## a-Ti-Al-Hf-O (cation ratio Ti:Al:Hf = 39:37:24)
r2SCAN+rVV10 results
remark: a learned potential made the glass; this method failed its lab check; its conductivities tend to be low
AF thermal conductivity at 100 K: 0.412 W/m·K
AF thermal conductivity at 150 K: 0.627 W/m·K
AF thermal conductivity at 200 K: 0.794 W/m·K
AF thermal conductivity at 250 K: 0.917 W/m·K
AF thermal conductivity at 400 K: 1.13 W/m·K
AF thermal conductivity at 500 K: 1.19 W/m·K